DFT results

Q: What does rev-vdW-DF2//r2SCAN+rVV10 give for the reaction GeH3SiH3(g) → GeH3* + SiH3* (dissociative adsorption) at neighbouring atoms of two dimers in one row (bare Si and bare Si) on otherwise H-passivated Si(001)-2×1 surface (periodic surface cell, 2.36 nm²) (remark: r2SCAN+rVV10 missed its lab check on barriers; other bonds change too; the product isn't quite the equation's)?
A: The backward reaction barrier is 1.13 eV.